Calculated properties

HSE predicts that a substitutional Sr dopant in cubic carbon (space group Fd-3m) (remark: this charge state isn't settled) has a Sr–C nearest-neighbour bond length for charge -1 of 1.96 Å, a magnitude of the Sr displacement from its lattice site for defect charge -1 of 0.30 Å, a Sr–C nearest-neighbour bond length for charge -2 of 2.01 Å and a magnitude of the Sr displacement from its lattice site for defect charge -2 of 0.09 Å. r2SCAN+rVV10//rev-vdW-DF2 predicts that cyclo[C(CHCH3)CCHCHCH]_ads → cyclo[C(CCH3)CCHCHCH]_ads + H_ads at the Ni/Si-terminated NiSi(111) surface (remark: not checked against measurements) has a reaction energy relative to isolated adsorbed species, without coadsorbate interactions of 0.21 eV. HISS predicts that O interstitial in amorphous InGaZnO4 (at a site where it rests at charge 0 as a peroxide ion, with O bonded to Zn at 1.97 Å, Zn at 2.02 Å, In at 2.52 Å, and O bonded to Ga at 1.92 Å, In at 2.23 Å, Fermi level at the conduction band minimum, against ½O2) (remark: a learned potential made the glass; not checked against measurements, and a related check on crystals missed; one site in one model) has a formation energy in charge state 0 of 0.79 eV and a formation energy in charge state -2 of -1.66 eV. transition-state theory on rev-vdW-DF2//r2SCAN+rVV10 predicts that the reaction [C2H3O2]* + Ru(tmm)(CO)3 → [C2H3O2]Ru(tmm)(CO)2* + CO (Ru(tmm)(CO)3 = tricarbonyl(trimethylenemethane)ruthenium) at a full inhibitor layer of acetic acid (bound by AcOH + OH* → C2H3O2* + H2O; 3.4 per nm²) on amorphous SiO2 with 4.1 OH per nm² (1.45 nm² cell, gas at 10 Pa) (remark: not checked against measurements; an unconfirmed saddle; one patch of a glass that a learned potential made; the slab has a lower form; with estimated vibrations) has a log10 of the net rate per site in s⁻¹ at 150 °C, ignoring competing reactions of -17.6, a log10 of the net rate per site in s⁻¹ at 250 °C, ignoring competing reactions of -14.5 and a log10 of the net rate per site in s⁻¹ at 350 °C, ignoring competing reactions of -12.5. GGA-PBEsol gives wurtzite AlN (space group P63mc) an interatomic separation r(N-Al) for the 3 Al atoms closest to N of 1.89 Å, a force constant k of the N–Al stretch (3 nearest Al atoms) of 8.8 eV/Å², a separation between nitrogen and its 4th closest neighboring aluminum atom of 1.90 Å and a spring constant along the line from nitrogen to the 4th closest aluminum atom of 7.9 eV/Å². r2SCAN+rVV10 gives the reaction SiH4(g) + Cl* → H* + SiH3Cl(g) (exchange with a surface group; the two bonds swap partners) at a surface Si atom on fully strained Si0.75Ge0.25(001)-(2×1) on the Si lattice, Cl-covered, in-plane strain −1.0% (2.36 nm² cell) (remark: not checked against measurements; one random arrangement of the alloy) an activation energy from the adsorbed state of 1.53 eV, a transition-state energy relative to the separated reactants of 1.41 eV and an E_a,rev (from adsorbed products) of 1.37 eV. harmonic transition-state theory on optB88-vdW//rev-vdW-DF2 gives the reaction Al(CH3CH(CH2)CH3)(dmap)* → Al(CH3CH(CH2)CH3)* + dmap* on Al-terminated θ-CuAl2(001) (dmap: 1-dimethylamino-2-propoxide) (remark: the same calculation in rev-vdW-DF2 missed its lab check on barriers; DFT didn't follow the whole path) a base-10 logarithm of the forward reaction rate constant in s⁻¹ at 200 °C of 2.2, a base-10 logarithm of the forward reaction rate constant in s⁻¹ at 300 °C of 4.1, a base-10 logarithm of the forward reaction rate constant in s⁻¹ at 400 °C of 5.4 and a log10 of the reverse rate coefficient in s⁻¹ per surface site at 300 °C, for unit coverages of the reacting species of 6.7. RPBE//r2SCAN+rVV10 gives the reaction Cl(g) → Cl(surface) on initially bare Mo(100), after adsorbing 7.6 Cl per nm² (0.79 nm² cell) (remark: r2SCAN+rVV10 missed its lab check; r2SCAN+rVV10's magnetism here may be an artefact) an avg. reaction energy, zero to current coverage of -3.87 eV. r2SCAN+rVV10 gives N impurity replacing O at the 180° DW on (010) in the polar o-phase (Pca2_1) of Hf0.5Zr0.5O2 (with the tetragonal pattern reversed and the polar layers in register, which is locally Pbca, cations ordered in planes that alternate along c, charge -1, defect at (0.25, 0.75, 0.25) of the non-polar parent's cell, 3-fold O site, one defect per 53 Å² of wall, wall moving with oxygen crossing the cation plane) (remark: not checked against measurements) a domain-wall propagation barrier in the absence of the defect, at equal wall area of 0.743 eV. r2SCAN+rVV10 predicts that the reaction SiHCl3(g) → SiHCl2* + Cl* (dissociative adsorption; SiHCl2 goes to the C atom and Cl to the Si atom) at an atom of a step's edge and a top atom bonded to it (bare C and bare Si) on 4H-polytype SiC, (0001) surface with bilayer steps, remaining dangling bonds terminated by H (2.62 nm² cell) (remark: not checked against measurements) has a reactant adsorption energy (negative if bound) of -0.63 eV and an energy of reaction, from isolated reactants to product of -2.61 eV. transition-state theory on optB88-vdW//r2SCAN+rVV10 gives the reaction HfCp(NMe2)3 → C11H22HfN3* + H* (by C-H scission; HfCp(NMe2)3 = (cyclopentadienyl)tris(dimethylamido)hafnium) at a full inhibitor layer of hexanethiol (bound by HexSH → C6H13S* + ½ H2; 6.1 per nm²) on clean W(110) (1.48 nm² cell, gas at 10 Pa) (remark: not checked against measurements; from a constrained structure, not a true saddle; other bonds change too; the final products' energy is unknown; the inhibitors move aside, over an unknown barrier; with estimated vibrations) a log10 of the net rate per site in s⁻¹ at 150 °C, ignoring competing reactions of -147.6, a log10 of the net rate per site in s⁻¹ at 250 °C, ignoring competing reactions of -120.7 and a log10 of the net rate per site in s⁻¹ at 350 °C, ignoring competing reactions of -102.5. r2SCAN+rVV10 predicts that the reaction GeH4(g) + Cl* → GeH3* + HCl(g) (exchange with a surface group; the two bonds swap partners) at a surface Si atom on Cl-terminated Si(111) (1.15 nm² cell) (remark: not checked against measurements) has an E_ads before reaction (negative = bound) of -0.14 eV, an energy of reaction ΔE_r (reactants and products both separated) of 0.52 eV, an energy of the adsorbed products relative to the separated reactants, prior to desorption of 0.34 eV and a ΔE_des (gaseous product) of 0.18 eV. PBEsol ΔSCF on r2SCAN+rVV10 geometries predicts that a C atom (in C3H9Si; bonded to 3 H and Si; C-Si 1.86 Å; one of 2 alike) of the adsorbed product of the step SiMe3(NMe2) → SiMe3* + NMe2* on clean GaN(10-10) slab (coverage 1.01 per nm²) (remark: not checked against measurements; the product may have lower forms) has a binding-energy offset of the C 1s XPS peak from that of C bonded to 3 H and one Si in gas-phase N-(trimethylsilyl)dimethylamine of -1.10 eV. transition-state theory on rev-vdW-DF2//r2SCAN+rVV10 predicts that the reaction [C4H9O3P]H* + Ru(EtCp)2 → [C4H9O3P]Ru(EtCp)* + EtCpH (Ru(EtCp)2 = bis(ethylcyclopentadienyl)ruthenium) at a full inhibitor layer of butylphosphonic acid (bound by BuPO3H2 + OH* → PC4H10O3* + H2O; 4.7 per nm²), less one molecule per cell, on amorphous Ta2O5 with 4.7 OH per nm² (1.27 nm² cell, gas at 10 Pa) (remark: not checked against measurements; from a constrained structure, not a true saddle; one patch of a glass that a learned potential made; the reference layer relaxed to a lower form; the slab has a lower form; with estimated vibrations) has an Arrhenius activation energy of the surface reaction starting from the adsorbed state at 250 °C of 0.99 eV, a log10(k/s⁻¹) from the adsorbed state at 250 °C of 2.5 and a decadic logarithm of the reaction probability per incident molecule at 250 °C of -17.6. B2GP-PLYP-D3(BJ)//ωB97X-D3(BJ) predicts that gaseous H3PO3 (name: phosphonic acid) (remark: not checked against measurements) has an adiabatic IP of 10.69 eV. r2SCAN+rVV10 gives tricarbonyl(2,3-dimethylbutadiene)ruthenium adsorbed on a full inhibitor layer of bis(dimethylamino)dimethylsilane (bound by SiMe2(NMe2)2 → SiC4H12N* + C2H6N*; 1.1 per nm²) on TiN (100), bare (1.78 nm² cell) (remark: not checked against measurements) an adsorption energy for molecular (undissociated) adsorption, negative if favorable of -1.07 eV. ωB97X-D3(BJ) predicts that gaseous Mo(NtBu)2(OH)2 (name: bis(tert-butylimido)dihydroxomolybdenum) has a Mo–N distance (center to ligand) of 1.718 Å, a Mo–O distance (center to ligand) of 1.911 Å, an angle N-Mo-N of 112 deg, a smallest angle subtended at molybdenum by its nitrogen and oxygen neighbours of 107 deg, a largest N–Mo–O bond angle of 109 deg and an angle O-Mo-O of 114 deg. r2SCAN + a Boltzmann size-effect model predicts that CsCl-type PdAl ((111) top surface, current along [10-1], single crystal with fully diffuse surfaces) (remark: not checked against measurements; its bulk resistivity comes from a calculation that missed its lab check) has a ρ_film (5 nm, 295 K) of 15.9 μΩ-cm, a ρ_film (10 nm, 295 K) of 11.7 μΩ-cm and a ρ_film (20 nm, 295 K) of 9.47 μΩ-cm. HSE06 on r2SCAN geometries predicts that Si3Ge (P-4m2) with C on 12.5% of the Ge sites (1.5×10²¹ cm⁻³) (ordered alloy, periodic array of neutral dopants, at the undoped r2SCAN lattice, no spin-orbit coupling) (remark: not checked against measurements) has a host-core-aligned shift of the valence band maximum (VBM) with doping of -0.025 eV, a spectral weight retained by the valence band edge of 91 %, a proportion of the VBM wavefunction residing on C of 2.3 %, a host-core-aligned shift of the conduction band minimum (CBM) with doping of -0.014 eV, a spectral weight retained by the conduction band edge of 90 % and a C character at the bottom of the conduction band of 4.3 %. RPBE//rev-vdW-DF2 gives cleavage of the Al–N(CH3)2 bond in adsorbed Al(N(CH3)2)I2, yielding AlI2* + N(CH3)2*, on Al/Sc-terminated Al3Sc(111) (remark: this method puts whole depositions too far uphill) a reaction energy relative to isolated adsorbed species, without coadsorbate interactions of 0.40 eV. optB88-vdW//rev-vdW-DF2 predicts that the SiH3OC(CH3)(CHC(CH3)(O)) adsorbate on Co(0001) (remark: the same calculation in rev-vdW-DF2 missed its lab check; a lower, chelated state may have been missed; some starts fell apart, so it may be short-lived) has an energy of adsorption (negative = exothermic) of -1.04 eV and a formation energy ΔE_f with respect to gaseous CH4, H2O, SiH4 and H2 of 3.96 eV. harmonic transition-state theory on r2SCAN+rVV10//rev-vdW-DF2 gives the decomposition of chemisorbed or physisorbed COH to surface-bound CO and H on Al/Co-terminated CoAl(110) (remark: the same calculation in rev-vdW-DF2 missed its lab check on barriers; the slab's lower magnetic state isn't used) a base-10 logarithm of the forward reaction rate constant in s⁻¹ at 200 °C of 4.6, a base-10 logarithm of the forward reaction rate constant in s⁻¹ at 300 °C of 6.1, a base-10 logarithm of the forward reaction rate constant in s⁻¹ at 400 °C of 7.2 and a log10 of the reverse rate coefficient in s⁻¹ per surface site at 300 °C, for unit coverages of the reacting species of -7.6. PBEsol ΔSCF on r2SCAN+rVV10 geometries predicts that a C atom (bonded to 2 F and C, and to Ir of the surface) of intact adsorbed hexafluorobutadiene on Ir(111)-(2×2) with 0.25 ML of O in fcc sites (coverage 0.98 per nm²) (remark: not checked against measurements; at best metastable, as a reacted form is lower; a bond of the surface opens) has a work-function-corrected C 1s BE shift (adsorbate-free surface Φ added) relative to C bonded to 2 F and C in gas-phase C4F6 of -2.53 eV. DFT-LDA predicts that perovskite-structured KNbO3 ((001) film at -2% biaxial strain, space group P4mm, pseudocubic axes a ≤ b, single domain at 0 K and fixed strain) (remark: the same calculation in r2SCAN+rVV10 missed its lab check; the cell is polar, so this may be a frozen ferroelectric's response) has a large-signal ε_r (E ⊥ film plane, ±1 MV/cm) of 18.6, an out-of-plane polarization change ΔP_⊥ under a field of 1 MV/cm applied in the stiffer sense of 1.52 μC cm⁻² and a capacitive energy density at 1 MV/cm (E ⊥ film plane, stiffer bias direction) of 0.76 J/cm³. r²SCAN predicts that titanium silicocarbide MAX phase (remark: not checked against measurements) has a contribution of closed electron sheets to the total Fermi surface area of 60 % and an area fraction of open FS sheets of 40 %. CCSD(T)//ωB97X-D3(BJ) predicts that the gas-phase dissociative ionization e⁻ + TeMe(NCO) → TeMe + NCO⁺ + 2 e⁻ (remark: not checked against measurements) has a thermochemical reaction threshold ΔE(0 K) of 14.26 eV. scalar-relativistic r2SCAN predicts that an isolated Ar⁰–Ca⁰ atom pair (lowest electronic state found, the interaction energy over the bare nuclei's repulsion) (remark: not checked against measurements) has a screening function of the repulsive pair potential at 0.5 Å of 0.0805, a screening function of the repulsive pair potential at 0.6 Å of 0.0591, a screening function of the repulsive pair potential at 0.7 Å of 0.0450, a screening function of the repulsive pair potential at 0.8 Å of 0.0331, a screening function of the repulsive pair potential at 0.9 Å of 0.0239 and a screening function of the repulsive pair potential at 1 Å of 0.0178. RPBE on r2SCAN geometries predicts that Au-site Si at the energy barrier top for 1/6[11-2] shear on (111) in cubic gold (space group Fm-3m) (remark: not checked against measurements) has a ΔE_seg (site adjacent to the fault plane, nearest position, negative = segregation favored) of -0.073 eV. rev-vdW-DF2 predicts that Al(Me-amd)(CH3) on the Al/Ir-terminated IrAl(110) surface (Me-amd: N,N'-dimethylacetamidinate) has a net Bader charge of the adsorbate of 0.54 e, an adsorption-induced work function shift Δφ for a surface area of 1.02 nm² per adsorbate of -1.28 eV and an ω_max of the adsorbate (harmonic) of 3040 1/cm. PBE0-D3(BJ)//ωB97X-D3(BJ) predicts that the gas-phase ion-pair formation e⁻ + TiF4(AsH3) → TiF4⁻ + AsH3⁺ + e⁻ (remark: not checked against measurements) has a thermochemical reaction threshold ΔE(0 K) of 8.26 eV. HSE06 on r2SCAN geometries gives an O atom (bonded to 2 In and 2 Ga; 3.82 Å from the defect) at interstitial H (charge +1; as a hydroxyl; nearest metals In at 2.6 Å, In at 2.8 Å, In at 2.9 Å, In at 3.0 Å and Ga at 3.1 Å) in amorphous In-Ga-Zn oxide (In:Ga:Zn = 2:2:1) (remark: such values missed their lab check; a learned potential made the glass) a ¹⁷O quadrupole coupling constant (C_Q) of -2.39 MHz. PBEsol ΔSCF on r2SCAN+rVV10 geometries gives a surface Al atom (bonded to 3 O, and to F of the adsorbate; 0.4 Å above the adsorbate-free surface's top heavy atom) beside intact adsorbed SiF4 on bare α-Al2O3(0001) (coverage 0.73 per nm²) (remark: its lab check passed, but had no case like this; partly dissociated, with a bond stretched by over 18%; its calibration, in a metal, may not carry over; a bond of the surface opens) an Al 2p3/2 BE (vs. E_vac of the adsorbate-free surface, one-point calibration to experiment) of 79.32 eV.